Within HSE06 hybrid DFT, SnGe4Si3 (P-43m) is found to have a calculated bandgap of 0.78 eV.
orthorhombic KP4N7 (Pnma) was studied in HSE06 hybrid DFT, where its calculated bandgap equals 5.37 eV.
tetragonal VSb2 (I4/mcm) (NM calculation) was studied in r2SCAN meta-GGA, where its calculated bandgap equals 0.00 eV.
rhombohedral SrPt4P6 (R-3) was studied in HSE06 hybrid DFT, where its calculated bandgap equals 1.19 eV.
Within HSE06 hybrid DFT, tetragonal NaLiAc2O2Te2 (P4/nmm) is found to have a calculated bandgap of 3.15 eV.
cubic Ca3Pt4Ge13 (Pm-3n) was studied in r2SCAN meta-GGA, where its calculated bandgap equals 0.00 eV.
monoclinic La12BiNb3O28 (Pm) was studied in an optimally tuned hybrid with spin-orbit coupling, where its calculated bandgap equals 4.41 eV.
Within HSE06 hybrid DFT, monoclinic Ba3GaN3 (P2_1/c) is found to have a calculated bandgap of 2.38 eV.
LiMgOF (Pnma) was studied in HSE06 hybrid DFT, where its calculated bandgap equals 5.87 eV.
Be3As2 (I-42d) was studied in HSE06 hybrid DFT, where its calculated bandgap equals 1.10 eV.
Ba2AlNbO6 (R-3m) was studied in r2SCAN meta-GGA, where its calculated bandgap equals 3.19 eV.
monoclinic Ge5SbTe7 (Cm) was studied in r2SCAN+rVV10, where its calculated bandgap equals 0.00 eV.
Within HSE06 hybrid DFT, NaY2TiO5Cl (P4/nmm) is found to have a calculated bandgap of 3.67 eV.
Within DFT (PBEsol), orthorhombic Ag9Au17Bi (Imm2) is found to have a calculated bandgap of 0.00 eV.
rhombohedral LaSc7In8F48 (R-3) was studied in r2SCAN0, where its calculated bandgap equals 8.97 eV.
Within r2SCANh, triclinic PbCd16Ge15N32 (P1) is found to have a calculated bandgap of 1.89 eV.